| formula | system | theory | remark | result |
|---|---|---|---|---|
| amorphous InGaZnO4 | In atom (bonded to 5 O; 3.20 Å from the defect) at an O vacancy (charge 0; the missing O was bonded to 2 Ga and 1 Zn; nearest metals In at 2.1 Å, Zn at 2.1 Å, Ga at 2.2 Å, Ga at 2.9 Å and In at 3.2 Å) | LAK on r²SCAN geometries | such values missed their lab check, which had only other elements; a learned potential made the glass | ¹¹⁵In nuclear quadrupole coupling constant (C_Q) 153 MHz |
| amorphous In-Ga-Zn oxide (In:Ga:Zn = 5:1:6) | In atom (bonded to 5 O; 3.95 Å from the defect) at an O vacancy holding one H (charge +1; as H on metal; the missing O was bonded to 1 In, 1 Ga and 2 Zn; nearest metals Ga at 1.8 Å, Zn at 2.0 Å, In at 2.1 Å, Zn at 2.7 Å and Zn at 3.0 Å) | HSE06 on r²SCAN geometries | such values missed their lab check, which had only other elements; a learned potential made the glass | ¹¹⁵In nuclear quadrupole coupling constant (C_Q) 197 MHz |
| amorphous In-Zn oxide (In:Zn = 1:3) | In atom (bonded to 5 O at 2.07 to 2.18 Å), defect-free, quenched sample 4 | LAK on r²SCAN geometries | such values missed their lab check, which had only other elements; a learned potential made the glass | ¹¹⁵In nuclear quadrupole coupling constant (C_Q) 282 MHz |
| amorphous In-Ga oxide (In:Ga = 1:1) | In atom (bonded to 5 O; to 6 O without the defect; 2.61 Å from the defect) at an O vacancy holding one H (charge -1; as H on metal; the missing O was bonded to 4 In; nearest metals In at 2.1 Å, In at 2.3 Å, In at 2.3 Å, In at 2.6 Å and Ga at 3.1 Å) | LAK on r²SCAN geometries | such values missed their lab check, which had only other elements; a learned potential made the glass; it may ionize in a larger cell; metals trap two of the electrons, and in HSE06 such forms are almost never as stable as charge +1 | ¹¹⁵In nuclear quadrupole coupling constant (C_Q) -332 MHz |
| amorphous In2O3 | In atom (bonded to 4 O; to 5 O without the defect; 2.62 Å from the defect) at an O vacancy (charge +2; the missing O was bonded to 3 In; nearest metals In at 2.4 Å, In at 2.6 Å, In at 2.8 Å, In at 3.8 Å and In at 3.9 Å) | LAK on r²SCAN geometries | such values missed their lab check, which had only other elements; a learned potential made the glass | ¹¹⁵In nuclear quadrupole coupling constant (C_Q) 247 MHz |
| a-In-Zn-O (cation ratio In:Zn = 1:1) | In atom (bonded to 6 O; 2.69 Å from the defect) at interstitial H (charge -1; as a hydroxyl; nearest metals Zn at 2.0 Å, In at 2.4 Å, In at 2.7 Å, In at 2.7 Å and In at 3.0 Å) | LAK on r²SCAN geometries | such values missed their lab check, which had only other elements; a learned potential made the glass; metals trap two of the electrons, and in HSE06 such forms are almost never as stable as charge +1 | ¹¹⁵In nuclear quadrupole coupling constant (C_Q) -189 MHz |
| a-In-Ga-O (cation ratio In:Ga = 3:1) | In atom (neighbours O at 2.11, 2.14, 2.15, 2.21, 2.34 and 2.40 Å; nearest metal In at 3.24 Å; 2.05 Å from the defect) at an O vacancy (charge +2; the missing O was bonded to 2 In and 1 Ga; nearest metals In at 2.1 Å, Ga at 2.4 Å, In at 2.8 Å, In at 3.1 Å and In at 3.5 Å) | HSE06 on r²SCAN geometries | such values missed their lab check, which had only other elements; a learned potential made the glass; includes a lasting rearrangement of the glass | ¹¹⁵In nuclear quadrupole coupling constant (C_Q) 137 MHz; electric field gradient asymmetry parameter 0.62 |
| amorphous In-Ga-Zn oxide (In:Ga:Zn = 4:1:1) | In atom (bonded to 6 O at 2.13 to 2.30 Å), defect-free, quenched sample 2 | LAK on r²SCAN geometries | such values missed their lab check, which had only other elements; a learned potential made the glass | ¹¹⁵In nuclear quadrupole coupling constant (C_Q) 158 MHz |
| amorphous InGaZnO_x (In/Ga/Zn molar ratio 4/2/3) | In atom (bonded to 5 O at 2.04 to 2.26 Å), defect-free quenched configuration #1 | LAK on r²SCAN geometries | such values missed their lab check, which had only other elements; a learned potential made the glass | ¹¹⁵In nuclear quadrupole coupling constant (C_Q) -315 MHz |
| amorphous InGaZnO_x (In/Ga/Zn molar ratio 3/1/2) | In atom (bonded to 5 O; to 6 O without the defect; 3.49 Å from the defect) at an O vacancy holding two H (charge 0; as two H on metals; the missing O was bonded to 1 In, 1 Ga and 2 Zn; nearest metals Zn at 1.9 Å, Ga at 1.9 Å, Zn at 2.2 Å, In at 2.8 Å and Ga at 3.4 Å) | r2SCAN | such values missed their lab check, which had only other elements; a learned potential made the glass | ¹¹⁵In nuclear quadrupole coupling constant (C_Q) 320 MHz; electric field gradient asymmetry parameter 0.20 |
| amorphous InGaZnO_x (In/Ga/Zn molar ratio 10/1/1) | In atom (bonded to 6 O; 2.97 Å from the defect) at an O vacancy holding two H (charge 0; as two H on metals; the missing O was bonded to 4 In; nearest metals In at 2.1 Å, In at 2.2 Å, In at 2.3 Å, In at 2.3 Å and In at 3.4 Å) | LAK on r²SCAN geometries | such values missed their lab check, which had only other elements; a learned potential made the glass | ¹¹⁵In nuclear quadrupole coupling constant (C_Q) -177 MHz |
| amorphous InGaZnO_x (In/Ga/Zn molar ratio 5/1/3) | In atom (bonded to 6 O; 3.96 Å from the defect) at an O vacancy holding one H (charge +1; as H on metal; the missing O was bonded to 3 In and 1 Zn; nearest metals Zn at 1.8 Å, In at 2.2 Å, In at 2.3 Å, In at 2.5 Å and In at 3.6 Å) | r2SCAN | such values missed their lab check, which had only other elements; a learned potential made the glass | ¹¹⁵In nuclear quadrupole coupling constant (C_Q) 188 MHz; electric field gradient asymmetry parameter 0.85 |
| amorphous In-Zn oxide (In:Zn = 2:1) | In atom (bonded to 5 O; 3.75 Å from the defect) at interstitial H (charge -1; as H on metal; nearest metals Zn at 1.7 Å, In at 1.8 Å, Zn at 3.0 Å, In at 3.2 Å and In at 3.3 Å) | LAK on r²SCAN geometries | such values missed their lab check, which had only other elements; a learned potential made the glass; usually not the lowest form at this charge | ¹¹⁵In nuclear quadrupole coupling constant (C_Q) 270 MHz |
| amorphous InGaZnO_x (In/Ga/Zn molar ratio 1/3/2) | In atom (bonded to 6 O at 2.06 to 2.43 Å), defect-free quenched configuration #4 | r2SCAN | such values missed their lab check, which had only other elements; a learned potential made the glass | ¹¹⁵In nuclear quadrupole coupling constant (C_Q) -271 MHz; electric field gradient asymmetry parameter 0.48 |
| amorphous In-Ga-Zn oxide (In:Ga:Zn = 2:1:1) | In atom (bonded to 6 O; to 5 O without the defect; 2.89 Å from the defect) at interstitial H (charge -1; as H on metal; nearest metals In at 1.9 Å, In at 1.9 Å, In at 2.9 Å, Zn at 3.3 Å and Ga at 3.4 Å) | r2SCAN | such values missed their lab check, which had only other elements; a learned potential made the glass; usually not the lowest form at this charge | ¹¹⁵In nuclear quadrupole coupling constant (C_Q) 266 MHz; electric field gradient asymmetry parameter 0.76 |